Pr<sub>2</sub>Li<sub>2</sub>Ge<sub>3</sub> (Cmcm), H<sub>i</sub> center
functional: DFT-r2SCAN
remark: 4f moments left out
interstitial hydrogen binding energy: -0.24 eV
lattice volume expansion due to a single hydrogen interstitial: 5.0 Å^3
change in total magnetic moment of the cell on adding one H atom: 0.00 μB

Co25Al4 (I-43m), interstitial H
functional: DFT-r2SCAN
interstitial hydrogen binding energy: -0.21 eV
lattice volume expansion due to a single hydrogen interstitial: 1.8 Å^3
change in total magnetic moment of the cell on adding one H atom: -0.15 μB
total moment difference M<sub>tot</sub>(host) − M<sub>tot</sub>(host + one H atom): 0.15 μB

Ru7RhSi8 (Pm-3m), interstitial H
functional: DFT-r2SCAN
interstitial hydrogen binding energy: -1.72 eV
lattice volume expansion due to a single hydrogen interstitial: 4.0 Å^3
change in total magnetic moment of the cell on adding one H atom: 0.00 μB

Mg<sub>7</sub>Lu (P-43m), H<sub>i</sub> center
functional: DFT-r2SCAN
interstitial hydrogen binding energy: 0.95 eV
lattice volume expansion due to a single hydrogen interstitial: 1.7 Å^3
change in total magnetic moment of the cell on adding one H atom: 0.00 μB